Calculated properties

Calculations on polar orthorhombic (Pca21) ZrO2 with Sc on 6.25% of the cation sites, compensating vacancies on 1.56% of the O sites and uncompensated vacancies on 3.12% of the O sites (stress-free, one quasi-random Zr30Sc2O61 cell, uniform polarization reversal with the polar and spacer layers swapping roles) with r2SCAN+rVV10 (remark: not checked against measurements) yield a ferroelectric polarization Ps along c, half of the total reversal 2P_s of 52.5 μC cm⁻².
Calculations on wurtzite AlN with O on 6.25% of the anion sites and compensating vacancies on 2.08% of the cation sites ((0001) film at +1% biaxial strain, Al47N45O3 cell, uniform polarization reversal through the layered hexagonal structure) with GGA-PBEsol yield a ferroelectric polarization Ps along c, half of the total reversal 2P_s of 124.6 μC cm⁻².